Computed values

TiSn2O6 (No. 163) by MS0 (remark: doubtful: it includes the strain energy of another functional's geometry) → energy relative to the P-31m order with 67% unlike pairs -47.33 meV/atom